Q: What does rev-vdW-DF2 give for ScRu$_{2}$As$_{2}$ (scandium ruthenium arsenide) (Fmmm, orthorhombic)?
A: The DOS near E$_{F}$ (about ±0.4 eV) is 0.461 states/eV per atom.

Q: What does HSE06 give for the Pt$_\text{Au}$ defect in Rb$_{2}$AgAuH$_{6}$ (rubidium silver gold hydride) (I4/mmm, tetragonal) (1 in 4)?
A: The calculated widest gap in the density of states around E$_{F}$ is 2.586 eV and the calculated ε(lowest unoccupied) − ε(highest occupied) is 0.000 eV.

Q: What does PBEsol give for the v$_\text{V}^{0}$ defect in Ba$_{2}$V$_{2}$O$_{5}$ (barium vanadium oxide) (P4/mmm, tetragonal) (36-atom cell) (remark: doubtful)?
A: The DOS near E$_{F}$ (about ±0.4 eV) is 0.399 states/eV per atom, the spin polarization near the Fermi level is 22.62 %, the net spin magnetic moment per cell is 4.479 μB and the largest local spin magnetic moment μ$_{spin}$ is 1.295 μB.

Q: What does mBEEF give for LaLuO2Bi2S4 (Imma)?
A: The calculated E$_{g}$ is 0.96 eV.

Q: What does r2SCAN give for the V$_\text{Cu}^{0}$ defect (4-fold site) in Cu$_{5}$ZnO$_{8}$ (copper zinc oxide) (F$\bar{4}$3m, cubic) (28-atom cell, from the pure elements)?
A: The energy of formation is 3.22 eV.

Q: What does PET-MAD-S 1.6 (machine-learned potential) give for the (10$\bar{1}$0) surface of Ba$_{7}$Sr$_{4}$Ca intermetallic (P$\bar{3}$m1, trigonal) (11.7 Å film)?
A: The surface formation energy is 0.40 J m⁻².

Task: estimate the r2SCAN+rVV10 result for a neutral Ga-on-Pt antisite in ScPtGa (P-6m2) (36-atom cell).
Answer: DOS near E$_{F}$ (about ±0.4 eV) 0.478 states/eV per atom

Task: estimate the HSE12s result for the Be$_\text{Si}$ defect in Hf$_{5}$Si$_{3}$ (hafnium silicide) (P6$_{3}$/mcm, hexagonal) (1 in 12).
Answer: DOS near E$_{F}$ (about ±0.4 eV) 0.382 states/eV per atom

Task: estimate the HSE06 result for the In$_\text{Sr}$ defect in strontium aluminum niobate (Fm$\bar{3}$m, cubic) (1 in 8).
Answer: calculated widest gap in the density of states around E$_{F}$ 1.536 eV, calculated ε(lowest unoccupied) − ε(highest occupied) 1.138 eV, net spin magnetic moment per cell 1 μB and largest local spin magnetic moment μ$_{spin}$ 0.541 μB

Q: What does PBEsol give for the Ir$_\text{Ag}$ defect in AgCu$_{2}$PS$_{4}$ (Pmn2$_{1}$, orthorhombic) (1 in 4)?
A: The net spin magnetic moment per cell is 1.986 μB and the largest local spin magnetic moment μ$_{spin}$ is 0.590 μB.

Task: estimate the HISS result for the (001) surface of ScBiO4 (P2/c) (5.3 Å film).
Answer: calculated E$_{g}$ 3.14 eV

Task: estimate the r2SCAN+D3(BJ) result for the (010) surface of CaAg2ZnF8 (C2/m) (10.3 Å film).
Answer: DOS near E$_{F}$ (about ±0.2 eV) 0.482 states/eV per atom